Computed values

| compound | symmetry | case | theory | shortest Pb–Si bond length, q = 0 [Å] | displacement of Pb from the lattice site in charge state 0 [Å] |
|---|---|---|---|---|---|
| diamond cubic Si | Fd-3m | Pb on Si's site | r²SCAN | 2.54 | 0.04 |